{"formula": "AgAl6", "sg": "R-3", "case": "Mg substituting for Ag, 1 in 4", "xc": "DFT-PBE", "near-Fermi-level density of states (DOS, window half-width ≈ 0.4 eV) [states/eV per atom]": 0.379}
{"formula": "orthorhombic Ta2TiC3", "sg": "#71", "xc": "DFT-PBEsol", "near-Fermi-level density of states (DOS, window half-width ≈ 0.4 eV) [states/eV per atom]": 0.298}
{"formula": "orthorhombic Zn3Sn", "sg": "#59", "xc": "DFT (r2SCAN)", "remark": "doubtful: it relaxed to a cell whose proportions differ from the given one's by over 8%", "near-Fermi-level density of states (DOS, window half-width ≈ 0.4 eV) [states/eV per atom]": 0.318}
{"formula": "OsSe2", "sg": "Pa-3", "xc": "DFT-PBEsol", "remark": "doubtful", "near-Fermi-level density of states (DOS, window half-width ≈ 0.4 eV) [states/eV per atom]": 0.083}
{"formula": "hexagonal MoVTe4", "sg": "#187", "case": "antimony dopant on a tellurium site (next to 3 Mo), 25% Sb-doped", "xc": "SCAN", "near-Fermi-level density of states (DOS, window half-width ≈ 0.4 eV) [states/eV per atom]": 0.551, "spin polarization near the Fermi level [%]": -1.35, "M_tot per cell [μ_B]": 0.933, "max. atomic spin moment ms [μ_B]": 1.163}
{"formula": "zinc blende SnGe", "case": "arsenic dopant on a germanium site, 6.25% As-doped", "xc": "revPBE", "near-Fermi-level density of states (DOS, window half-width ≈ 0.4 eV) [states/eV per atom]": 0.131}
{"formula": "alpha-Sn", "sg": "Fd-3m", "xc": "DFT-PBE", "near-Fermi-level density of states (DOS, window half-width ≈ 0.4 eV) [states/eV per atom]": 0.106, "arithmetic mean of the Voigt and Reuss shear moduli [GPa]": 20.22, "E_Hill [GPa]": 51.00, "C11 [GPa]": 54.38, "C12 [GPa]": 26.20, "C44 [GPa]": 25.75, "measured": "C11 69 GPa (semiconducting form), C12 29.3 GPa (gray tin, 300 K), C44 36.2 GPa (gray tin, 300 K); Sn (tetragonal, I41/amd): shear modulus 20.4 GPa (polycrystal); Sn (β, I41/amd): Young's modulus 50 GPa (298 K)"}
{"formula": "LiTlGe", "sg": "P63mc", "xc": "DFT-PBE", "near-Fermi-level density of states (DOS, window half-width ≈ 0.4 eV) [states/eV per atom]": 0.195}
{"formula": "AgGaSn2O6", "sg": "R3", "case": "neutral Ga-on-Ag antisite, 40-atom cell", "xc": "DFT-PBE", "remark": "doubtful: the average over energy may be far from the value at the Fermi level itself, and can even change the other way", "near-Fermi-level density of states (DOS, window half-width ≈ 0.4 eV) [states/eV per atom]": 0.065}
{"formula": "trigonal TaNbN", "sg": "#157", "case": "oxygen dopant on a nitrogen site (site 2 of 2), substituted fraction x = 1/9", "xc": "DFT (LDA)", "near-Fermi-level density of states (DOS, window half-width ≈ 0.4 eV) [states/eV per atom]": 0.441}
{"formula": "orthorhombic SrRuO3", "sg": "#63", "xc": "DFT (r2SCAN)", "near-Fermi-level density of states (DOS, window half-width ≈ 0.4 eV) [states/eV per atom]": 0.587}
{"formula": "monoclinic Pd5Pt3GeSi7", "sg": "#6", "xc": "LDA (VWN)", "near-Fermi-level density of states (DOS, window half-width ≈ 0.4 eV) [states/eV per atom]": 0.279}
{"formula": "tetragonal VSi5C6", "sg": "#115", "case": "antimony dopant on a silicon site (site 3 of 3), 10% Sb-doped", "xc": "DFT-PBEsol", "near-Fermi-level density of states (DOS, window half-width ≈ 0.4 eV) [states/eV per atom]": 0.253, "spin polarization near the Fermi level [%]": 7.19, "M_tot per cell [μ_B]": 0.304, "max. atomic spin moment ms [μ_B]": 0.129}
{"formula": "half-Heusler MnPtSb", "xc": "DFT-PBE", "near-Fermi-level density of states (DOS, window half-width ≈ 0.4 eV) [states/eV per atom]": 0.316, "spin polarization near the Fermi level [%]": 62.79, "max. atomic spin moment ms [μ_B]": 3.875, "measured": "ordered moment 4.02 μB (half-Heusler, for Mn, spin moment only, XMCD sum rules)"}
{"formula": "trigonal NbSiC2", "sg": "#156", "case": "nitrogen dopant on a carbon site (site 1 of 6), 16.7% N-doped", "xc": "DFT-PBE", "near-Fermi-level density of states (DOS, window half-width ≈ 0.4 eV) [states/eV per atom]": 0.404}
{"formula": "TiTaAl6", "sg": "Cmmm", "case": "Mo substituting for Ta, 1 in 4", "xc": "DFT-PBE", "near-Fermi-level density of states (DOS, window half-width ≈ 0.4 eV) [states/eV per atom]": 0.311}
{"formula": "orthorhombic NbTi3Si4", "sg": "#47", "case": "neutral silicon antisite on the titanium site (site 1 of 3), 32-atom simulation cell", "xc": "DFT-PBEsol", "near-Fermi-level density of states (DOS, window half-width ≈ 0.4 eV) [states/eV per atom]": 0.572}
{"formula": "orthorhombic W2MoN3", "sg": "#31", "case": "oxygen dopant on a nitrogen site (next to 3 Mo and 3 W), 8.33% O-doped", "xc": "DFT-PBE", "near-Fermi-level density of states (DOS, window half-width ≈ 0.4 eV) [states/eV per atom]": 0.466}
{"formula": "Si5C3Ge2", "sg": "Cm", "xc": "DFT (r2SCAN)", "near-Fermi-level density of states (DOS, window half-width ≈ 0.4 eV) [states/eV per atom]": 0.097}
{"formula": "C15 Laves phase BaPd2", "case": "silver dopant on a palladium site, substituted fraction x = 1/16", "xc": "DFT (r2SCAN)", "remark": "doubtful", "near-Fermi-level density of states (DOS, window half-width ≈ 0.4 eV) [states/eV per atom]": 0.295}
{"formula": "trigonal ZrTi2N3", "sg": "#164", "case": "neutral vacant zirconium site, 24-atom simulation cell", "xc": "optB88-vdW", "near-Fermi-level density of states (DOS, window half-width ≈ 0.4 eV) [states/eV per atom]": 0.363}
{"formula": "cubic Fe8CN", "sg": "#225", "xc": "r2SCAN+rVV10", "near-Fermi-level density of states (DOS, window half-width ≈ 0.4 eV) [states/eV per atom]": 0.723, "spin polarization near the Fermi level [%]": -61.19, "max. atomic spin moment ms [μ_B]": 3.098}
{"formula": "Si4GeC3", "sg": "P-43m", "case": "neutral Si-on-Ge antisite, 32-atom cell", "xc": "DFT-PBE", "remark": "doubtful", "near-Fermi-level density of states (DOS, window half-width ≈ 0.4 eV) [states/eV per atom]": 0.104}
{"formula": "tetragonal Zr3TiN4", "sg": "#123", "case": "neutral vacant zirconium site (site 1 of 2), +0.75% biaxial strain in the (001) plane, 32-atom supercell", "xc": "DFT-PBE", "near-Fermi-level density of states (DOS, window half-width ≈ 0.4 eV) [states/eV per atom]": 0.364}
{"formula": "orthorhombic WVC2", "sg": "#25", "xc": "DFT-PBEsol", "near-Fermi-level density of states (DOS, window half-width ≈ 0.4 eV) [states/eV per atom]": 0.667}
{"formula": "rhombohedral In2PSb", "sg": "#160", "case": "cadmium dopant on an indium site (next to 1 P and 3 Sb), 25% Cd-doped", "xc": "DFT-PBE", "near-Fermi-level density of states (DOS, window half-width ≈ 0.4 eV) [states/eV per atom]": 0.234}
{"formula": "hexagonal AcN", "sg": "#186", "case": "silicon dopant on a nitrogen site, 16.7% Si-doped", "xc": "DFT-PBEsol", "remark": "doubtful: a missing or small moment may come from starting with too little spin, or none", "near-Fermi-level density of states (DOS, window half-width ≈ 0.4 eV) [states/eV per atom]": 0.628}
{"formula": "cubic Mn2RuGe", "sg": "#216", "xc": "rev-vdW-DF2", "remark": "doubtful", "near-Fermi-level density of states (DOS, window half-width ≈ 0.4 eV) [states/eV per atom]": 0.527, "max. atomic spin moment ms [μ_B]": 2.643}
{"formula": "tetragonal Mg2SnZnO4", "sg": "#123", "xc": "DFT-PBEsol", "near-Fermi-level density of states (DOS, window half-width ≈ 0.4 eV) [states/eV per atom]": 0.118}
{"formula": "orthorhombic WSiGe", "sg": "#65", "case": "tin dopant on a germanium site, 25% Sn-doped", "xc": "DFT-PBE", "near-Fermi-level density of states (DOS, window half-width ≈ 0.4 eV) [states/eV per atom]": 0.190}
{"formula": "hexagonal WVS4", "sg": "#187", "xc": "PBE+D3(BJ)", "near-Fermi-level density of states (DOS, window half-width ≈ 0.4 eV) [states/eV per atom]": 0.294, "spin polarization near the Fermi level [%]": -19.38, "max. atomic spin moment ms [μ_B]": 0.695}
{"formula": "rhombohedral GaSbTe3", "sg": "#160", "case": "lead dopant on a gallium site, 14.3% Pb-doped", "xc": "PBE+D3(BJ)", "near-Fermi-level density of states (DOS, window half-width ≈ 0.4 eV) [states/eV per atom]": 0.387}